First-principles data

Q: What does HISS give for a substitutional C impurity at the O site (C(O)) in hafnium zirconate [Pc] (O position, neighbour shell 2 Hf + 2 Zr averaging 2.19 Å, spin moment 1 μB at q = +3, 0 μB at q = +2) (remark: it has rearranged away from the named sites; such values missed their lab check)?
A: The relaxation energy in charge state +3, from the equilibrium geometry of charge state +2 is 1.25 eV, the Huang–Rhys factor on the q = +3 potential energy surface, starting from the q = +2 structure is 34, the effective phonon frequency ħΩ for charge state +3 in the +3/+2 configuration coordinate diagram is 32 meV, the relaxation energy in charge state +2, from the equilibrium geometry of charge state +3 is 1.18 eV, the Huang–Rhys factor on the q = +2 potential energy surface, starting from the q = +3 structure is 33 and the effective phonon frequency ħΩ for charge state +2 in the +3/+2 configuration coordinate diagram is 30 meV.

Task: estimate the DD-r²SCAN result for a pair made of a substitutional Ga impurity at the Al site and H at an interstitial site (Ga(Al)–H(i)) in corundum (aluminium oxide) (total spin moment of 0 μB in the +1 charge state and 1 μB in the 0 charge state, with a metastable structure in the +1 charge state) (remark: one charge is never the lowest (negative U); such values missed their lab check).
Answer: relaxation energy in charge state +1, from the equilibrium geometry of charge state 0 4.69 eV

Task: estimate the HISS result for a substitutional Pt impurity at the Al site (Pt(Al)) in 2H-aluminium nitride (spin state with total moment 2 μB for defect charge -1 and 1 μB for defect charge -2) (remark: such values missed their lab check).
Answer: relaxation energy in charge state -1, from the equilibrium geometry of charge state -2 0.88 eV, Huang–Rhys factor on the q = -1 potential energy surface, starting from the q = -2 structure 48, effective phonon frequency ħΩ for charge state -1 in the -1/-2 configuration coordinate diagram 15 meV, relaxation energy in charge state -2, from the equilibrium geometry of charge state -1 0.78 eV, Huang–Rhys factor on the q = -2 potential energy surface, starting from the q = -1 structure 38 and effective phonon frequency ħΩ for charge state -2 in the -1/-2 configuration coordinate diagram 16 meV

Q: What does HSE06 give for interstitial F next to interstitial O in diamond cubic Si [Fd-3m] (net spin 1 μB at charge 0 and 0 μB at charge -1, in a metastable form at charge -1) (remark: one charge is never the lowest (negative U); one charge would lose its carrier to a band; such values missed their lab check)?
A: The relaxation energy in charge state 0, from the equilibrium geometry of charge state -1 is 0.17 eV, the Huang–Rhys factor on the q = 0 potential energy surface, starting from the q = -1 structure is 7.5, the effective phonon frequency ħΩ for charge state 0 in the 0/-1 configuration coordinate diagram is 23 meV, the relaxation energy in charge state -1, from the equilibrium geometry of charge state 0 is 0.13 eV, the Huang–Rhys factor on the q = -1 potential energy surface, starting from the q = 0 structure is 5.6 and the effective phonon frequency ħΩ for charge state -1 in the 0/-1 configuration coordinate diagram is 24 meV.

Q: What does r2SCAN give for a pair made of a C vacancy and H at an interstitial site (V(C)–H(i)) in cubic diamond (carbon) (spin state with total moment 2 μB for defect charge -1 and 1 μB for defect charge -2) (remark: such values missed their lab check)?
A: The relaxation energy in charge state -1, from the equilibrium geometry of charge state -2 is 0.15 eV, the Huang–Rhys factor on the q = -1 potential energy surface, starting from the q = -2 structure is 1.7, the effective phonon frequency ħΩ for charge state -1 in the -1/-2 configuration coordinate diagram is 89 meV, the relaxation energy in charge state -2, from the equilibrium geometry of charge state -1 is 0.11 eV, the Huang–Rhys factor on the q = -2 potential energy surface, starting from the q = -1 structure is 1.3 and the effective phonon frequency ħΩ for charge state -2 in the -1/-2 configuration coordinate diagram is 81 meV.

Q: What does HSE06 give for a pair made of a substitutional P impurity at the Si site and O at an interstitial site (P(Si)–O(i)) in β-trisilicon tetranitride [P63/m] (total spin moment of 0 μB in the +1 charge state and 1 μB in the 0 charge state, with a metastable structure in the 0 charge state) (remark: the pair isn't bound at some charges; such values missed their lab check)?
A: The relaxation energy in charge state +1, from the equilibrium geometry of charge state 0 is 1.85 eV, the Huang–Rhys factor on the q = +1 potential energy surface, starting from the q = 0 structure is 30, the effective phonon frequency ħΩ for charge state +1 in the +1/0 configuration coordinate diagram is 58 meV, the relaxation energy in charge state 0, from the equilibrium geometry of charge state +1 is 1.33 eV, the Huang–Rhys factor on the q = 0 potential energy surface, starting from the q = +1 structure is 21 and the effective phonon frequency ħΩ for charge state 0 in the +1/0 configuration coordinate diagram is 58 meV.

Q: What does r2SCAN give for a substitutional Si impurity at the Hf site (Si(Hf)) in hafnium dioxide [Pca21] (spin state with total moment 1 μB for defect charge +1 and 0 μB for defect charge 0) (remark: from an extrapolated curve; such values missed their lab check)?
A: The relaxation energy in charge state +1, from the equilibrium geometry of charge state 0 is 1.18 eV and the Huang–Rhys factor on the q = +1 potential energy surface, starting from the q = 0 structure is 37.

Task: estimate the DD-r²SCAN result for a Cd-site vacancy (V(Cd)) in zinc-blende cadmium(II) telluride (spin state with total moment 0 μB for defect charge 0 and 1 μB for defect charge -1) (remark: one charge is never the lowest (negative U); from an extrapolated curve; such values missed their lab check).
Answer: relaxation energy in charge state 0, from the equilibrium geometry of charge state -1 1.01 eV

Task: estimate the DD-r²SCAN result for a substitutional N impurity at the O site (N(O)) in hafnium(IV) silicate [I41/amd] (total spin moment of 0 μB in the +5 charge state and 1 μB in the +4 charge state, with a metastable structure in the +4 charge state) (remark: it has rearranged away from the named sites; the same atoms are lower as another defect; a lower electronic state was found; an unsure charge correction; such values missed their lab check).
Answer: relaxation energy in charge state +5, from the equilibrium geometry of charge state +4 3.79 eV and relaxation energy in charge state +4, from the equilibrium geometry of charge state +5 0.58 eV

Task: estimate the r²SCAN with HSE06 band edges result for a substitutional Bi impurity at the B site (Bi(B)) in c-boron monoarsenide (remark: unreliable, as a larger cell changes the relaxation energy greatly).
Answer: reorganization energy for hole capture by the q = 0 defect 0.26 eV and mean phonon energy ħω for hole capture at q = 0 30 meV

Q: What does HISS give for a Sn-site vacancy (V(Sn)) in cassiterite (tin(IV) oxide) (total spin moment of 0 μB in the 0 charge state and 1 μB in the -1 charge state, with a metastable structure in the 0 charge state) (remark: the same atoms are lower as another defect; a lower electronic state was found; from an extrapolated curve; such values missed their lab check)?
A: The relaxation energy in charge state -1, from the equilibrium geometry of charge state 0 is 4.95 eV.

Q: What does r2SCAN give for a substitutional Zr impurity at the Mg site (Zr(Mg)) in rock-salt magnesium monoxide (spin state with total moment 1 μB for defect charge +1 and 2 μB for defect charge 0) (remark: from an extrapolated curve; such values missed their lab check)?
A: The relaxation energy in charge state 0, from the equilibrium geometry of charge state +1 is 1.15 eV and the Huang–Rhys factor on the q = 0 potential energy surface, starting from the q = +1 structure is 14.

Task: estimate the DD-r²SCAN result for interstitial Ga (Ga(i)) in zinc-blende gallium monophosphide (spin state with total moment 0 μB for defect charge +1 and 1 μB for defect charge 0) (remark: one charge is never the lowest (negative U); from an extrapolated curve; such values missed their lab check).
Answer: relaxation energy in charge state 0, from the equilibrium geometry of charge state +1 0.72 eV

Q: What does DD-r²SCAN give for a substitutional F impurity at the O site (F(O)) in bixbyite scandium(III) oxide (spin state with total moment 1 μB for defect charge 0 and 0 μB for defect charge -1) (remark: such values missed their lab check)?
A: The relaxation energy in charge state 0, from the equilibrium geometry of charge state -1 is 1.03 eV, the Huang–Rhys factor on the q = 0 potential energy surface, starting from the q = -1 structure is 21, the effective phonon frequency ħΩ for charge state 0 in the 0/-1 configuration coordinate diagram is 42 meV, the relaxation energy in charge state -1, from the equilibrium geometry of charge state 0 is 0.91 eV, the Huang–Rhys factor on the q = -1 potential energy surface, starting from the q = 0 structure is 18 and the effective phonon frequency ħΩ for charge state -1 in the 0/-1 configuration coordinate diagram is 41 meV.

Q: What does r2SCAN give for a substitutional Cu impurity at the Si site (Cu(Si)) in disilicon dinitride oxide [Cmc21] (spin state with total moment 1 μB for defect charge -2 and 0 μB for defect charge -3) (remark: such values missed their lab check)?
A: The relaxation energy in charge state -2, from the equilibrium geometry of charge state -3 is 0.94 eV, the Huang–Rhys factor on the q = -2 potential energy surface, starting from the q = -3 structure is 25, the effective phonon frequency ħΩ for charge state -2 in the -2/-3 configuration coordinate diagram is 30 meV, the relaxation energy in charge state -3, from the equilibrium geometry of charge state -2 is 0.69 eV, the Huang–Rhys factor on the q = -3 potential energy surface, starting from the q = -2 structure is 21 and the effective phonon frequency ħΩ for charge state -3 in the -2/-3 configuration coordinate diagram is 24 meV.

Task: estimate the r2SCAN result for Ir on Zr's site in monoclinic ZrO2 [P21/c] (net spin 1 μB at charge -4 and 0 μB at charge -5) (remark: it has rearranged away from the named sites; one charge is never the lowest (negative U); such values missed their lab check).
Answer: relaxation energy in charge state -4, from the equilibrium geometry of charge state -5 0.97 eV, Huang–Rhys factor on the q = -4 potential energy surface, starting from the q = -5 structure 34, effective phonon frequency ħΩ for charge state -4 in the -4/-5 configuration coordinate diagram 23 meV, relaxation energy in charge state -5, from the equilibrium geometry of charge state -4 0.94 eV, Huang–Rhys factor on the q = -5 potential energy surface, starting from the q = -4 structure 33 and effective phonon frequency ħΩ for charge state -5 in the -4/-5 configuration coordinate diagram 22 meV

Task: estimate the DD-r²SCAN result for C on La's site in hexagonal La2O3 [P-3m1] (net spin 1 μB at charge -2 and 2 μB at charge -3, in a metastable form at charge -3) (remark: it has rearranged away from the named sites; one charge is never the lowest (negative U); the same atoms are lower as another defect; from an extrapolated curve; such values missed their lab check).
Answer: relaxation energy in charge state -3, from the equilibrium geometry of charge state -2 1.00 eV

Q: What does r2SCAN give for a substitutional Au impurity at the Ti site (Au(Ti)) in rutile titanium(IV) oxide (magnetic moment 1 μB in charge state 0 and 0 μB in charge state -1, metastable configuration in charge states 0 and -1) (remark: one charge is never the lowest (negative U); depends on the cell's size; a lower state was found; such values missed their lab check)?
A: The relaxation energy in charge state 0, from the equilibrium geometry of charge state -1 is 0.72 eV, the Huang–Rhys factor on the q = 0 potential energy surface, starting from the q = -1 structure is 11, the effective phonon frequency ħΩ for charge state 0 in the 0/-1 configuration coordinate diagram is 58 meV, the relaxation energy in charge state -1, from the equilibrium geometry of charge state 0 is 0.66 eV, the Huang–Rhys factor on the q = -1 potential energy surface, starting from the q = 0 structure is 9.7 and the effective phonon frequency ħΩ for charge state -1 in the 0/-1 configuration coordinate diagram is 57 meV.

Q: What does r2SCAN give for a pair made of a substitutional Ca impurity at the Ga site and a Ga-site vacancy (Ca(Ga)–V(Ga)) in β-gallia (Ga sites: CN = 4 to O, d_avg = 1.84 Å, and CN = 4 to O, d_avg = 1.84 Å, M = 4 μB (q = +2), 3 μB (q = +1), metastable at q = +1) (remark: it has rearranged away from the named sites; one charge is never the lowest (negative U); the same atoms are lower as another defect; the spin is unsure; one charge would lose its carrier to a band; from an extrapolated curve; such values missed their lab check)?
A: The relaxation energy in charge state +2, from the equilibrium geometry of charge state +1 is 0.72 eV and the Huang–Rhys factor on the q = +2 potential energy surface, starting from the q = +1 structure is 18.

Task: estimate the HISS result for Ga on As's site next to a vacancy of As in zinc-blende GaAs [F-43m] (net spin 1 μB at charge 0 and 0 μB at charge -1, in a metastable form at charge -1) (remark: such values missed their lab check).
Answer: relaxation energy in charge state 0, from the equilibrium geometry of charge state -1 0.26 eV, Huang–Rhys factor on the q = 0 potential energy surface, starting from the q = -1 structure 20, effective phonon frequency ħΩ for charge state 0 in the 0/-1 configuration coordinate diagram 12 meV, relaxation energy in charge state -1, from the equilibrium geometry of charge state 0 0.28 eV, Huang–Rhys factor on the q = -1 potential energy surface, starting from the q = 0 structure 21 and effective phonon frequency ħΩ for charge state -1 in the 0/-1 configuration coordinate diagram 13 meV

Task: estimate the DD-r²SCAN result for a substitutional Si impurity at the Y site (Si(Y)) in cubic yttrium(III) oxide (at the Y site with 6 O neighbors (average distance 2.28 Å), spin moment 0 μB in the +1 charge state and 1 μB in the 0 charge state) (remark: one charge is never the lowest (negative U); such values missed their lab check).
Answer: relaxation energy in charge state +1, from the equilibrium geometry of charge state 0 1.22 eV, Huang–Rhys factor on the q = +1 potential energy surface, starting from the q = 0 structure 32, effective phonon frequency ħΩ for charge state +1 in the +1/0 configuration coordinate diagram 34 meV, relaxation energy in charge state 0, from the equilibrium geometry of charge state +1 1.08 eV, Huang–Rhys factor on the q = 0 potential energy surface, starting from the q = +1 structure 28 and effective phonon frequency ħΩ for charge state 0 in the +1/0 configuration coordinate diagram 33 meV

Task: estimate the DD-r²SCAN result for a pair made of a substitutional In impurity at the Ga site and a Ga-site vacancy (In(Ga)–V(Ga)) in wurtzite gallium mononitride (spin state with total moment 2 μB for defect charge +1 and 3 μB for defect charge 0) (remark: the same atoms are lower as another defect; may be a broken-symmetry spin state; the spin is unsure; such values missed their lab check).
Answer: relaxation energy in charge state +1, from the equilibrium geometry of charge state 0 0.56 eV, Huang–Rhys factor on the q = +1 potential energy surface, starting from the q = 0 structure 16, effective phonon frequency ħΩ for charge state +1 in the +1/0 configuration coordinate diagram 29 meV, relaxation energy in charge state 0, from the equilibrium geometry of charge state +1 0.42 eV, Huang–Rhys factor on the q = 0 potential energy surface, starting from the q = +1 structure 12 and effective phonon frequency ħΩ for charge state 0 in the +1/0 configuration coordinate diagram 26 meV

Q: What does HISS give for a pair made of a Si-site vacancy and H at an interstitial site (V(Si)–H(i)) in α-quartz silicon(IV) oxide (spin state with total moment 0 μB for defect charge -1 and 1 μB for defect charge -2) (remark: a lower electronic state was found; one charge is never the lowest (negative U); from an extrapolated curve; such values missed their lab check)?
A: The relaxation energy in charge state -2, from the equilibrium geometry of charge state -1 is 5.43 eV.

Task: estimate the DD-r²SCAN result for a Zn-site vacancy (V(Zn)) in zinc-blende ZnSe (total spin moment of 0 μB in the 0 charge state and 1 μB in the -1 charge state, with a metastable structure in the -1 charge state) (remark: from an extrapolated curve; such values missed their lab check).
Answer: relaxation energy in charge state 0, from the equilibrium geometry of charge state -1 0.82 eV

Task: estimate the HSE06 result for a pair made of substitutional Si and a Ge vacancy (Si(Ge)–V(Ge)) in diamond-cubic germanium (spin state with total moment 2 μB for defect charge -2 and 1 μB for defect charge -3) (remark: the spin is unsure; the pair isn't bound at some charges; depends on the cell's size; such values missed their lab check).
Answer: relaxation energy in charge state -2, from the equilibrium geometry of charge state -3 0.06 eV, Huang–Rhys factor on the q = -2 potential energy surface, starting from the q = -3 structure 5.7, effective phonon frequency ħΩ for charge state -2 in the -2/-3 configuration coordinate diagram 10 meV, relaxation energy in charge state -3, from the equilibrium geometry of charge state -2 0.08 eV, Huang–Rhys factor on the q = -3 potential energy surface, starting from the q = -2 structure 7.0 and effective phonon frequency ħΩ for charge state -3 in the -2/-3 configuration coordinate diagram 11 meV

Task: estimate the DD-r²SCAN result for a pair made of a substitutional N impurity at the O site and a substitutional Sn impurity at the In site (N(O)–Sn(In)) in indium gallium zinc oxide [P2/m] (ordered cations, In site: 6 O, ⟨d⟩ = 2.19 Å, O site: 1 Ga + 3 In, ⟨d⟩ = 2.15 Å, M = 1 μB (q = +3) and 2 μB (q = +2), metastable state for q = +2) (remark: it has rearranged away from the named sites; one charge is never the lowest (negative U); the pair isn't bound at some charges; from an extrapolated curve; such values missed their lab check).
Answer: relaxation energy in charge state +2, from the equilibrium geometry of charge state +3 1.21 eV

Q: What does r2SCAN give for a substitutional Hg impurity at the Ge site (Hg(Ge)) in rutile germanium oxide [P42/mnm] (spin state with total moment 0 μB for defect charge +2 and 1 μB for defect charge +1) (remark: a lower electronic state was found; one charge would lose its carrier to a band; such values missed their lab check)?
A: The relaxation energy in charge state +2, from the equilibrium geometry of charge state +1 is 0.47 eV, the Huang–Rhys factor on the q = +2 potential energy surface, starting from the q = +1 structure is 6.4, the effective phonon frequency ħΩ for charge state +2 in the +2/+1 configuration coordinate diagram is 52 meV, the relaxation energy in charge state +1, from the equilibrium geometry of charge state +2 is 0.66 eV, the Huang–Rhys factor on the q = +1 potential energy surface, starting from the q = +2 structure is 9.3 and the effective phonon frequency ħΩ for charge state +1 in the +2/+1 configuration coordinate diagram is 59 meV.

Task: estimate the DD-r²SCAN result for a pair made of a Si-site vacancy and O at an interstitial site (V(Si)–O(i)) in 4H-carborundum [P63mc] (Si_h site, net magnetic moment 1 μB when the charge is +1 and 0 μB when it is 0) (remark: the same atoms are lower as another defect; the spin is unsure; may be a broken-symmetry spin state; such values missed their lab check).
Answer: relaxation energy in charge state +1, from the equilibrium geometry of charge state 0 0.45 eV, Huang–Rhys factor on the q = +1 potential energy surface, starting from the q = 0 structure 8.8, effective phonon frequency ħΩ for charge state +1 in the +1/0 configuration coordinate diagram 46 meV, relaxation energy in charge state 0, from the equilibrium geometry of charge state +1 1.18 eV, Huang–Rhys factor on the q = 0 potential energy surface, starting from the q = +1 structure 26 and effective phonon frequency ħΩ for charge state 0 in the +1/0 configuration coordinate diagram 43 meV